Simulation summary

Calculations on the hydrogen–vacancy complex (H_i–V_Si) in 3C-carborundum (space group F-43m) (3C polytype, charge -1, spin 1, about C3v symmetry, nucleus: C with 4 Si at 1.88 to 1.91 Å, 2.97 Å from the atom with the most spin, mean of 6 alike) with DD-PBE0 on HSE06 geometries yield an isotropic ¹³C hyperfine coupling a of 6.63 MHz, an axial ¹³C hyperfine coupling b (A∥ = a + 2b) of 1.80 MHz and a net spin on the atom (in its Voronoi cell) of 0.032 electrons. Calculations on Cl on C's site in C (space group Fd-3m) (charge 0, spin 3/2, about C2v symmetry, nucleus: C with 3 C at 1.47 to 1.51 Å and 1 Cl at 1.73 Å, 3.03 Å from the atom with the most spin, mean of 2 alike) with r²SCAN on HSE06 geometries (remark: the ground state is unsure; in a test radical the isotropic part was over 25% off the all-electron value) yield an isotropic ¹³C hyperfine coupling a of 53.7 MHz and an axial ¹³C hyperfine coupling b (A∥ = a + 2b) of 12.0 MHz. With r²SCAN on HSE06 geometries, we obtain for the carbon–boron complex (C_Si–B_Si) in β-trisilicon tetranitride (charge 0, spin 1/2, about C1 symmetry, nucleus: C with 3 N at 1.34 to 1.44 Å, part of the defect, 2.57 Å from the atom with the most spin) (remark: in a test radical the isotropic part was over 25% off the all-electron value) an isotropic ¹³C hyperfine coupling a of 0.35 MHz and an axial ¹³C hyperfine coupling b (A∥ = a + 2b) of 0.84 MHz.